DFT results

With r²SCAN, we obtain for MnFeCo₃Ni₂Pd (P1̄) an average DOS within approximately ±0.4 eV of the Fermi level of 0.657 states/eV per atom, a spin polarization near the Fermi level of -56.68 % and a largest local spin magnetic moment μ_spin of 3.662 μ_B.